With HSE06, as a correction to r2SCAN+rVV10, we obtain for the (010) surface of Rb2LiGaAs2 [Ibam] a HSE06-calculated ionization energy (IE) of 1.79 eV and a hybrid-functional (HSE06) electron affinity at the most stable facet of -0.09 eV.